{"compound": "bare Co(0001)", "system": "surface Co atom (bonded to 9 Co, and to Si of the adsorbate; level with the adsorbate-free surface's top heavy atom) beside reacted SiMe3(NHSiMe3) (split into C5H16NSi2 (on Co) and CH3 (on Co)), coverage 0.68 per nm²", "method": "r²SCAN on r²SCAN+rVV10 geometries", "remark": "other products may be lower", "Co Bader charge (ground state) [e]": -0.30, "Q_Bader of Co (final state, incl. core-hole charge) [e]": -0.33, "m_spin at the Co site (ground state) [Bohr magnetons]": 1.53, "site-resolved Co spin moment after core-hole creation [Bohr magnetons]": 0.34}